Ti2NiCu (P4/nmm, #129) by BLYP (remark: doubtful: it includes the strain energy of another functional's geometry) -> formation energy per atom -0.24 eV atom⁻¹
Bi2Se3, free-standing 2D crystal by TPSS (remark: doubtful: it includes the strain energy of another functional's geometry) -> formation energy per atom -0.44 eV atom⁻¹
HfSeTe, free-standing 2D crystal, 180°-twisted bilayer, Te-on-Hf stacking by optB88-vdW -> density of electronic states g(E) within roughly 0.2 eV on either side of the Fermi level 0.215 states/eV per atom
PdAu (P-6m2, #187) by PET-OMat-S (machine-learned potential) -> formation energy per atom -0.06 eV atom⁻¹
Bi2SeTe2, free-standing 2D crystal, parallel-stacked bilayer, Te on top of Bi by rev-vdW-DF2 -> unit-cell parameter a 4.313 Å, average nearest-neighbour interatomic distance 3.036 Å, thickness excluding van der Waals radii 17.88 Å, spacing d between monolayer centers in the bilayer 10.43 Å
HfTiZr2N4 (Pmm2, #25), 2:2 superlattice by DFT-PBEsol -> density 8.696 g/cm3, average nearest-neighbour interatomic distance 2.206 Å, unit-cell parameter a 3.100 Å, lattice parameter b 5.345 Å, cell length c 10.71 Å, mean Hf–neighbor distance (6 nearest neighbors) 2.226 Å
ZrAsBr, free-standing 2D crystal, bilayer, 180° twist, As on top of As by PBE+D3(BJ) -> unit-cell parameter a 3.779 Å, average nearest-neighbour interatomic distance 2.691 Å, thickness excluding van der Waals radii 9.712 Å, spacing d between monolayer centers in the bilayer 6.428 Å
BiSbSeTe2, free-standing 2D crystal by PBE+D3(BJ) (remark: doubtful) -> E_vac − E_CBM 4.68 eV
NiClBr, free-standing 2D crystal by LDA (VWN)+U -> largest local magnetic moment (spin contribution) 1.666 Bohr magnetons
Cd4BiAsCl2 (P3m1, #156), 1:1 superlattice by DFT (r2SCAN) -> density of electronic states g(E) within roughly 0.4 eV on either side of the Fermi level 0.160 states/eV per atom
H2Cd2O2BrCl (P3m1), 1 + 1 superlattice by DFT-PBEsol -> mh* (harmonic average over directions) 0.841 m₀, arithmetic mean of the Voigt and Reuss shear moduli 14.29 GPa, E_Hill 38.41 GPa, Γ-point frequency of the computational cell's topmost phonon branch 3571 1/cm
Nb2AsP (Imm2, #44) by RPBE -> computed VBM–CBM gap 0.00 eV
Ti2TaNbMo4 (P21/m, #11), 2:2 superlattice by DFT (LDA) -> computed VBM–CBM gap 0.00 eV
SbGaSe2Te, free-standing 2D crystal by PBE+D3(BJ) (remark: doubtful) -> E_vac − E_CBM 4.31 eV
Fe2Ni2Co (P4/m, #83), 1:1 superlattice by WC -> computed VBM–CBM gap 0.00 eV
MgZnSe2 (Pmc21, #26), 1:1 superlattice by DFT (r2SCAN) (remark: doubtful: it includes the strain energy of another functional's geometry) -> formation energy per atom -1.14 eV atom⁻¹
CsRbSn2Br6 (P4/mmm, #123), 1:1 superlattice by PBE+D3(BJ) -> mean atomic volume 38.7 Å^3/atom
InGa2AlAs2P2 (Pm, #6), 3:3 superlattice by DFT-PBEsol -> effective mass of electrons 0.08 m₀
AlInMnNi (P4/mmm), 2 + 2 superlattice by DFT-PBE -> mean atomic volume 14.6 Å^3/atom
NbMoS4 (P-6m2, #187) by PBE+D3(BJ) -> mean atomic volume 17.9 Å^3/atom
Al3SbAs2 (P3m1, #156) by DFT-PBE -> mh* (harmonic average over directions) 0.217 m₀
ScGaN2 (P3m1, #156) by DFT-PBEsol -> formation energy per atom -1.12 eV atom⁻¹
ZrS2, free-standing 2D crystal, parallel-stacked bilayer, S on top of Zr by PBE+D3(BJ) -> adhesion energy between the two layers 0.342 J/m²
SrGaSi (Pmna, #53), 2:2 superlattice by DFT-PBEsol -> density of electronic states g(E) within roughly 0.4 eV on either side of the Fermi level 0.430 states/eV per atom
NiCuIn (P3m1, #156) by RPBE (remark: doubtful: it includes the strain energy of another functional's geometry) -> formation energy per atom 0.29 eV atom⁻¹
Ta2MoWCN (P2/m, #10), 2:2 superlattice by DFT (r2SCAN) -> formation energy per atom -0.48 eV atom⁻¹
Na2Sb2S3Se (Imm2, #44) by PET-OMAD-S (machine-learned potential) -> formation energy per atom -0.65 eV atom⁻¹
InGa3As4 (Pmm2, #25) by HSE06@PBE -> computed VBM–CBM gap 0.86 eV; vs measured: In0.25Ga0.75As (alloy, F-43m): band gap 1.18 eV (film, strained on GaAs, optical measurement)
antiperovskite Ti3InC (Pm-3m, #221) by DFT-PBEsol -> mean atomic volume 14.8 Å^3/atom
GeC, free-standing 2D crystal, bilayer, 180° twist, C on top of C by DFT (LDA) -> E_vac − E_CBM 2.96 eV
Al2AsBi (P-4m2, #115) by MACE-MPA-0 (machine-learned potential) -> mean atomic volume 27.8 Å^3/atom
KLiTaNbO6 (R3, #146), 1:1 superlattice by DFT-PBE (remark: doubtful: the result may have an error that comes from the set-up or the analysis) -> effective mass of electrons 0.85 m₀